Calculated properties

Formula	Space group	Functional	Density of electronic states g(E) within roughly 0.2 eV on either side of the Fermi level [states/eV per atom]
Hf2IrSi2	Immm, no. 71	r2SCAN	0.500